{"compound": "Ge", "system": "antimony-vacancy complex (Sb_Ge–V_Ge), at the measured lattice, charge -1, spin 1, about C3v symmetry, nucleus: Ge with 4 Ge at 2.45 to 2.46 Å, 4.24 Å from the atom with the most spin, mean of 3 alike", "method": "HSE", "remark": "the ground state is unsure; probably depends on the cell's size; the isotropic part lacks core polarization", "⁷³Ge hyperfine principal value A_1 (ordered by increasing magnitude) [MHz]": -1.52, "intermediate-magnitude principal value of the ⁷³Ge hyperfine tensor [MHz]": -1.59, "principal component of A(⁷³Ge) with the largest absolute value [MHz]": -3.69}